Calculated properties

- LiRuCl6 in R-3: SevenNet-l3i5 (machine-learned potential) (remark: not the ground state) G_Hill 6.41 GPa, Hill Young's modulus EH 16.22 GPa, c11 19.59 GPa, c12 6.29 GPa, c13 6.53 GPa, c33 27.33 GPa
- In₆PSb₅ in #156: GGA-PBEsol G_Hill 20.70 GPa, Hill Young's modulus EH 53.78 GPa, c11 73.88 GPa, c12 33.76 GPa, c13 24.28 GPa, c33 89.46 GPa
- ordered Sr₁.₅Ca₁.₅Ag₂Zn in #12: PET-OMAD-S (machine-learned potential) G_Hill 18.75 GPa, Hill Young's modulus EH 47.57 GPa, largest normal-mode wavenumber at the simulation cell's Brillouin-zone center 163.1 cm⁻¹, enthalpy of mixing ΔH_mix from the Cmmm end members Ca₃Ag₂Zn and Sr₃Ag₂Zn 14.94 meV atom⁻¹, isotropic Poisson ratio (VRH) 0.268, longitudinal wave velocity of the polycrystalline aggregate 3.437 km s⁻¹
- Y₆PdPtAg₄ in #139: MACE-MPA-0 (machine-learned potential) G_Hill 30.12 GPa, Hill Young's modulus EH 79.03 GPa, largest normal-mode wavenumber at the simulation cell's Brillouin-zone center 139.3 cm⁻¹, enthalpy of mixing ΔH_mix from the P4/mmm end members Y₃PdAg₂ and Y₃PtAg₂ -2.247 meV atom⁻¹, isotropic Poisson ratio (VRH) 0.312, longitudinal wave velocity of the polycrystalline aggregate 3.836 km s⁻¹